At the r²SCAN+U level, BiCoO$_3$ (bismuth cobaltite) in Pbcm shows a magnetic energy difference ΔE = E$_{other}$ − E$_{FM}$ (lowest-energy other order) of -154 meV per magnetic atom.
At the r²SCAN+U level, GdFeF$_6$ in R$\bar{3}$ (remark: the magnetic order is undecided) shows a maximum local magnetic moment of 6.83 μ_B, a magnetisation μ$_{0M}$ of 0.18 T and a magnetic energy difference ΔE = E$_{other}$ − E$_{FM}$ (lowest-energy other order) of -3 meV per magnetic atom.
At the HSE06 level, LiCa2LuO4 in Fmm2 shows a calculated direct gap E$_g$^dir of 5.75 eV.
According to r²SCAN+rVV10, Hf$_3$N$_3$SeCl in R$\bar{3}$m has a ρ$_{calc}$ of 9.19 g cm⁻³, an energy relative to competing phases of 10 meV/atom and a cohesive energy per atom of 6.84 eV atom⁻¹.
According to PBEsol, Hg$_3$Re$_2$O$_8$S$_2$ in R$\bar{3}$m (compare: mixture) has a GGA-PBEsol bandgap E$_g$ of 3.45 eV.
At the r2SCAN level, RbB$_3$O$_5$ (rubidium triborate) in Cc shows a ρ$_{calc}$ of 2.96 g cm⁻³ and a cohesive energy per atom of 6.30 eV atom⁻¹.
At the HSE06 level, Fr2ZrAs2 in Ibam shows a calculated direct gap E$_g$^dir of 1.12 eV.
At the r²SCAN+rVV10 level, RbTi$_2$O$_3$N in P$\bar{1}$ shows a modulus of elasticity in shear of 39 GPa and a Young's modulus (Y) of 102 GPa.